| compound | case | functional | remark | result |
|---|---|---|---|---|
| amorphous InGaZnO4 of low density (5.24 g/cm³) | Zn atom (bonded to 4 O; 3.20 Å from the defect) at an O vacancy (charge +2; the missing O was bonded to 1 In, 1 Ga and 1 Zn; nearest metals In at 2.2 Å, Zn at 2.7 Å, Ga at 2.8 Å, Zn at 3.0 Å and Zn at 3.2 Å) | LAK on r2SCAN geometries | such values missed their lab check; a learned potential made the glass | quadrupole coupling C_Q of ⁶⁷Zn 21.5 MHz |
| amorphous In-Ga-Zn-O (In:Ga:Zn = 1:1:2) | Zn atom (bonded to 4 O; 2.59 Å from the defect) (the lower in coupling of 2 such) at interstitial H (charge -1; as a hydroxyl; nearest metals Zn at 2.6 Å, Zn at 2.6 Å, Ga at 2.6 Å, Ga at 2.6 Å and In at 2.9 Å) | DFT (r2SCAN) | such values missed their lab check; a learned potential made the glass; metals trap two of the electrons, and in HSE06 such forms are almost never as stable as charge +1; includes a lasting rearrangement of the glass; the sign means little, as η is near 1 | quadrupole coupling C_Q of ⁶⁷Zn -23.4 MHz; field-gradient asymmetry η 0.96 |
| amorphous In-Ga-Zn-O (In:Ga:Zn = 3:1:2) | Zn atom (bonded to 4 O; 3.78 Å from the defect) at interstitial H (charge +1; as a hydroxyl; nearest metals Zn at 2.5 Å, In at 2.7 Å, Ga at 2.8 Å, Ga at 3.0 Å and In at 3.1 Å) | LAK on r2SCAN geometries | such values missed their lab check; a learned potential made the glass; the structure isn't a minimum in HSE06; the sign means little, as η is near 1 | quadrupole coupling C_Q of ⁶⁷Zn -18.4 MHz |
| amorphous In-Ga-Zn-O (In:Ga:Zn = 1:3:6) | Zn atom (bonded to 4 O at 1.90 to 2.03 Å), quenched sample no. 1, free of defects | LAK on r2SCAN geometries | such values missed their lab check; a learned potential made the glass | quadrupole coupling C_Q of ⁶⁷Zn -12.6 MHz |
| amorphous In-Ga-Zn oxide (In:Ga:Zn = 5:1:6) | Zn atom (bonded to 3 O; to 4 O without the defect; 3.19 Å from the defect) at an O vacancy (charge +2; the missing O was bonded to 1 In, 1 Ga and 1 Zn; nearest metals Zn at 2.4 Å, Ga at 2.7 Å, In at 2.8 Å, Zn at 3.2 Å and Zn at 3.3 Å) | LAK on r2SCAN geometries | such values missed their lab check; a learned potential made the glass | quadrupole coupling C_Q of ⁶⁷Zn 57.4 MHz |
| amorphous gallium-zinc oxide (1:5 Ga:Zn) | Zn atom (bonded to 5 O; 4.00 Å from the defect) at interstitial H (charge -1; as a hydroxyl; nearest metals Ga at 2.4 Å, Zn at 2.5 Å, Zn at 2.5 Å, Zn at 2.6 Å and Zn at 3.0 Å) | HSE06 on r2SCAN geometries | such values missed their lab check; a learned potential made the glass; it may ionize in a larger cell; metals trap two of the electrons, and in HSE06 such forms are almost never as stable as charge +1; includes a lasting rearrangement of the glass | quadrupole coupling C_Q of ⁶⁷Zn 18.3 MHz |
| amorphous In-Zn oxide (In:Zn = 5:1) | Zn atom (bonded to 4 O at 1.95 to 2.13 Å), defect-free, quenched sample 1 | HSE06 on r2SCAN geometries | such values missed their lab check; a learned potential made the glass | quadrupole coupling C_Q of ⁶⁷Zn 20.2 MHz |
| amorphous Ga-Zn oxide (Ga:Zn = 1:2) | Zn atom (bonded to 4 O; 3.69 Å from the defect) at an O vacancy holding two H (charge +2; as one H on metal and a hydroxyl; the missing O was bonded to 2 Ga and 1 Zn; nearest metals Ga at 1.8 Å, Ga at 1.9 Å, Zn at 2.3 Å, Zn at 2.7 Å and Zn at 3.6 Å) | DFT (r2SCAN) | such values missed their lab check; a learned potential made the glass | quadrupole coupling C_Q of ⁶⁷Zn 10.3 MHz; field-gradient asymmetry η 0.47 |
| amorphous In-Ga-Zn-O (In:Ga:Zn = 1:3:2) | Zn atom (bonded to 4 O; 3.70 Å from the defect) at interstitial H (charge +1; as a hydroxyl; nearest metals Ga at 2.3 Å, Zn at 2.7 Å, In at 2.7 Å, Ga at 2.9 Å and In at 2.9 Å) | LAK on r2SCAN geometries | such values missed their lab check; a learned potential made the glass; the sign means little, as η is near 1 | quadrupole coupling C_Q of ⁶⁷Zn 22.4 MHz |
| amorphous In-Zn oxide (In:Zn = 1:3) | Zn atom (bonded to 4 O; 3.30 Å from the defect) at interstitial H (charge -1; as a hydroxyl; nearest metals Zn at 2.4 Å, Zn at 2.5 Å, Zn at 2.6 Å, Zn at 2.6 Å and Zn at 2.7 Å) | LAK on r2SCAN geometries | such values missed their lab check; a learned potential made the glass; it may ionize in a larger cell; metals trap two of the electrons, and in HSE06 such forms are almost never as stable as charge +1 | quadrupole coupling C_Q of ⁶⁷Zn 21.5 MHz |
| amorphous In-Ga-Zn-O (In:Ga:Zn = 1:1:4) | Zn atom (bonded to 4 O; 3.43 Å from the defect) at an O vacancy holding two H (charge +2; as one H on metal and a hydroxyl; the missing O was bonded to 1 Ga and 2 Zn; nearest metals Ga at 1.8 Å, Zn at 1.9 Å, Zn at 2.9 Å, Ga at 3.3 Å and Zn at 3.4 Å) | HSE06 on r2SCAN geometries | such values missed their lab check; a learned potential made the glass | quadrupole coupling C_Q of ⁶⁷Zn -17.5 MHz |